formula  case  method  remark  thermochemical threshold energy at 0 K [eV]
fragmentation of an isolated ZnCl2(C2H4) molecule into ZnCl2⁻ and C2H4 upon electron attachment  -  PBE0-D3(BJ)//ωB97X-D3(BJ)  not checked against measurements  -0.79
the gas-phase dissociative electron attachment e⁻ + NEtMe2 → CH3N(CH2)CH2CH3 + H⁻  parent molecule: ethyldimethylamine  r²SCAN-D4//ωB97X-D3(BJ)  not checked against measurements  3.02
gas-phase dissociative electron attachment e⁻ + BBr3(PMe3) → BBr3⁻ + PMe3  -  PBE0-D3(BJ)//ωB97X-D3(BJ)  not checked against measurements  0.71
gas-phase dissociative ionization e⁻ + Zr(OEt) → Zr + OEt⁺ (rearranged) + 2 e⁻  -  r²SCAN-D4//ωB97X-D3(BJ)  not checked against measurements; an atom's spin-orbit lowering may be too small  11.12
the gas-phase dissociative electron attachment e⁻ + SiFCl2I → SiFCl2⁻ + I  -  ωB97M-V//ωB97X-D3(BJ)  not checked against measurements  0.27
the gas-phase ion-pair formation e⁻ + MoCp2Cl2 → MoCp2Cl⁺ + Cl⁻ + e⁻  -  B2GP-PLYP-D3(BJ)//ωB97X-D3(BJ)  not checked against measurements; a ground state's spin is unsure  5.64
the gas-phase dissociative electron attachment e⁻ + Zn(OH)(iPr-amd) → Zn(iPr-amd)⁻ + OH  iPr-amd: N,N'-diisopropylacetamidinato  ωB97M-V//ωB97X-D3(BJ)  not checked against measurements  3.28
the gas-phase ion-pair formation e⁻ + TiH3Cl → TiH3⁺ (rearranged) + Cl⁻ + e⁻  -  ωB97M-V//ωB97X-D3(BJ)  not checked against measurements; unsure, as CCSD(T) disagrees  7.81